Task: estimate the r2SCAN+rVV10 shifted to the HSE06 gap result for C15H19ClN2OS [P-1].
Answer: refractive index at 589 nm for light polarized at 22° to a 1.71, refractive index n at 18° from [010] (λ = 589 nm) 1.78 and n at 589 nm along the indicatrix axis 44° from the crystallographic c axis 1.89

Q: What does r2SCAN shifted to the HSE06 gap give for Tm3B5O12 [Pmna]?
A: The index of refraction for a-polarized light (589 nm) is 1.82, the real part of the refractive index for E ∥ b at 589 nm is 1.82 and the index of refraction along c at a wavelength of 589 nm is 1.78.

Task: estimate the r2SCAN+U shifted to the HSE06 gap result for Mo₄O₁₁Y₄ [Pbam].
Answer: index of refraction for a-polarized light (589 nm) 2.75, real part of the refractive index for E ∥ b at 589 nm 2.74 and index of refraction along c at a wavelength of 589 nm 2.99

Task: estimate the r2SCAN shifted to the HSE06 gap result for CsKNp₂O₇ [P4/mmm].
Answer: refractive index for 589 nm light polarised normal to the c axis 2.21 and index of refraction along c at a wavelength of 589 nm 2.15

Task: estimate the r2SCAN+U shifted to the HSE06 gap result for CaFeLaO₆W [P1].
Answer: refractive index at 589 nm for light polarized at 46° to a 2.38, n at 589 nm along the indicatrix axis 21° from the crystallographic c axis 2.47 and refractive index n at 47° from [010] (λ = 589 nm) 2.55

Q: What does r2SCAN shifted to the HSE06 gap give for CuO₉P₃ [P2₁2₁2₁]?
A: The index of refraction for a-polarized light (589 nm) is 2.10, the real part of the refractive index for E ∥ b at 589 nm is 2.10 and the index of refraction along c at a wavelength of 589 nm is 2.13.

Task: estimate the r2SCAN shifted to the HSE06 gap result for BaH₆O₆Sn [P2₁/c].
Answer: refractive index at 589 nm for light polarized at 10° to a 1.66, real part of the refractive index for E ∥ b at 589 nm 1.66 and n at 589 nm along the indicatrix axis 39° from the crystallographic c axis 1.67

Q: What does r2SCAN+U shifted to the HSE06 gap give for MoNa₃O₈Y₃ [C2/m]?
A: The refractive index at 589 nm for light polarized at 11° to a is 1.84, the n at 589 nm along the indicatrix axis 46° from the crystallographic c axis is 1.99 and the real part of the refractive index for E ∥ b at 589 nm is 2.03.

Task: estimate the r2SCAN+rVV10 shifted to the HSE06 gap result for C₇H₅ClN₂O [P2₁/c].
Answer: real part of the refractive index for E ∥ b at 589 nm 1.63, 589 nm index of refraction with vibration direction approximately normal to (100) 1.86 and n at 589 nm along the indicatrix axis 10° from the crystallographic c axis 2.19

Task: estimate the r2SCAN shifted to the HSE06 gap result for Ag₅F₂O₄V [Amm2].
Answer: index of refraction for a-polarized light (589 nm) 2.34, real part of the refractive index for E ∥ b at 589 nm 2.25 and index of refraction along c at a wavelength of 589 nm 2.38

Q: What does r2SCAN+rVV10 shifted to the HSE06 gap give for C30H32N2O2S2Si2 [P-1]?
A: The n at 589 nm along the indicatrix axis 31° from the crystallographic c axis is 1.56, the refractive index at 589 nm for light polarized at 51° to a is 2.11 and the refractive index n at 29° from [010] (λ = 589 nm) is 2.65.

Task: estimate the r2SCAN shifted to the HSE06 gap result for Yb2MgRuO6 [R-3].
Answer: refractive index for 589 nm light polarised normal to the c axis 2.51 and index of refraction along c at a wavelength of 589 nm 0.00

Q: What does r2SCAN+U shifted to the HSE06 gap give for Mn₃NiO₈ [R-3m]?
A: The refractive index for 589 nm light polarised normal to the c axis is 2.71 and the index of refraction along c at a wavelength of 589 nm is 2.84.

Q: What does r2SCAN+rVV10 shifted to the HSE06 gap give for CdGa₂SSe₃ [P1]?
A: The n at 589 nm along the indicatrix axis 24° from the crystallographic c axis is 2.66, the refractive index at 589 nm for light polarized at 28° to a is 2.69 and the refractive index n at 43° from [010] (λ = 589 nm) is 2.70.

Task: estimate the r2SCAN+rVV10 shifted to the HSE06 gap result for Br₄CdCsRb [Ama2].
Answer: index of refraction for a-polarized light (589 nm) 1.75, real part of the refractive index for E ∥ b at 589 nm 1.74 and index of refraction along c at a wavelength of 589 nm 1.75

Q: What does r2SCAN shifted to the HSE06 gap give for FrO₄Rb [C2/m]?
A: The real part of the refractive index for E ∥ b at 589 nm is 1.72, the n at 589 nm along the indicatrix axis 50° from the crystallographic c axis is 1.89 and the refractive index at 589 nm for light polarized at 24° to a is 2.34.